DFT results

Task: estimate the LDA result for Fe_Co in NbCoAl₅ (P4/mmm) (1 out of 4).
Answer: average DOS within approximately ±0.4 eV of the Fermi level 0.499 states/eV per atom

Q: What does rev-vdW-DF2 give for P_S (next to 3 Sn) in WSn₃S₄Se₄ (R3m) (1 out of 8) (remark: doubtful: the average over energy may be far from the value at the Fermi level itself, and can even change the other way)?
A: The average DOS within approximately ±0.4 eV of the Fermi level is 0.433 states/eV per atom.

Q: What does OFR2 give for a neutral S-on-Cr antisite in CuZnCr4S8 (I-4m2) (28-atom cell)?
A: The average DOS within approximately ±0.4 eV of the Fermi level is 0.215 states/eV per atom, the spin polarization near EF is 86.44 %, the total spin moment ms of the cell is 20 μB and the maximum site-projected spin moment is 2.891 μB.

Task: estimate the PBEsol result for Sc4CSb2 (I4/mmm).
Answer: average DOS within approximately ±0.4 eV of the Fermi level 0.736 states/eV per atom

Task: estimate the BEEF-vdW result for Ti_Nb× (next to 4 Nb, 2 Ta and 2 Ti) in TiTaNb₃ (P1̄) (cell size N_atoms = 30).
Answer: average DOS within approximately ±0.4 eV of the Fermi level 1.476 states/eV per atom

Task: estimate the HSE03+SOC result for V_Al× (next to 8 Al, 3 Nb and 1 Ti) in TiNbWAl₉ (Cm) (cell size N_atoms = 36).
Answer: average DOS within approximately ±0.4 eV of the Fermi level 0.282 states/eV per atom

Q: What does BEEF-vdW give for Hf_Ni in infinite-layer LaNiO₂ (1 out of 8) (remark: doubtful)?
A: The average DOS within approximately ±0.4 eV of the Fermi level is 0.258 states/eV per atom, the spin polarization near EF is -21.30 %, the total spin moment ms of the cell is 2.975 μB and the maximum site-projected spin moment is 0.798 μB.

Q: What does r2SCAN give for Sc_Hf in HfVCo₄ (F4̄3m) (1 out of 4)?
A: The average DOS within approximately ±0.4 eV of the Fermi level is 1.021 states/eV per atom, the spin polarization near EF is -25.17 % and the maximum site-projected spin moment is 1.669 μB.

Task: estimate the PBEsol result for Co_Pd in PtPd₃In₄ (R3) (1 out of 12) (remark: doubtful).
Answer: average DOS within approximately ±0.4 eV of the Fermi level 0.368 states/eV per atom

Q: What does EV93 give for V_Ni× (next to 12 Co) in MnCo₅Ni₂ (P4/mmm) (cell size N_atoms = 32)?
A: The average DOS within approximately ±0.4 eV of the Fermi level is 1.007 states/eV per atom, the spin polarization near EF is -57.07 %, the total spin moment ms of the cell is 52.44 μB and the maximum site-projected spin moment is 3.304 μB.

Q: What does HSE06 give for La₂₆As₁₃Te₁₁Br₂ (P1) (far configuration)?
A: The average DOS within approximately ±0.4 eV of the Fermi level is 0.439 states/eV per atom.

Task: estimate the r²SCAN+SOC result for Ti₅Mo₂C₇ (R3̄m).
Answer: average DOS within approximately ±0.4 eV of the Fermi level 0.265 states/eV per atom

Q: What does r²SCAN+SOC give for V_Ba× (14-fold site) in Ba₄CaAl₅Sn (P6̄m2) (cell size N_atoms = 33)?
A: The average DOS within approximately ±0.4 eV of the Fermi level is 0.426 states/eV per atom.

Q: What does TM give for Hf₃TiIn (Cmcm)?
A: The average DOS within approximately ±0.4 eV of the Fermi level is 1.002 states/eV per atom.

Q: What does r2SCAN give for Ga substituting for B (next to 5 B and 1 C) in B13C2 (R-3m) (1 in 52)?
A: The average DOS within approximately ±0.4 eV of the Fermi level is 0.167 states/eV per atom.

Task: estimate the HSE06 result for Ta₂Ge (Pnma).
Answer: average DOS within approximately ±0.4 eV of the Fermi level 0.304 states/eV per atom

Q: What does HSE06 give for V_C× (next to 2 Nb, 1 Ti and 3 W) in TiNb₂WC₂ (Pm) (cell size N_atoms = 24)?
A: The average DOS within approximately ±0.4 eV of the Fermi level is 0.419 states/eV per atom.

Q: What does r²SCAN+SOC give for O substituting for N (site 2 of 3) in Zr3Nb2MoN6 (P-6m2) (4.17% O)?
A: The average DOS within approximately ±0.4 eV of the Fermi level is 0.419 states/eV per atom.

Q: What does r2SCAN give for a neutral Al vacancy (5-fold site) in LaPtPdAl2 (P4/nmm) (30-atom cell)?
A: The average DOS within approximately ±0.4 eV of the Fermi level is 0.596 states/eV per atom.

Q: What does rev-vdW-DF2 give for Pd₆Bi₅AsSb₂ (P1) (intermediate pair configuration)?
A: The average DOS within approximately ±0.4 eV of the Fermi level is 0.461 states/eV per atom.

Q: What does HSE06 give for Ag_Ca in infinite-layer CaCuO₂ (1 out of 8)?
A: The average DOS within approximately ±0.4 eV of the Fermi level is 0.162 states/eV per atom.

Task: estimate the HSE06 result for La_Ba in BaZn₅ (Cmcm) (1 out of 4).
Answer: average DOS within approximately ±0.4 eV of the Fermi level 0.330 states/eV per atom

Q: What does PBEsol give for V_Cu× in TiCuSb (I4/mmm) (cell size N_atoms = 30)?
A: The average DOS within approximately ±0.4 eV of the Fermi level is 0.616 states/eV per atom.

Task: estimate the LDA result for a neutral C interstitial in Ti3Pd5 (Ibam) (32-atom cell).
Answer: average DOS within approximately ±0.4 eV of the Fermi level 0.769 states/eV per atom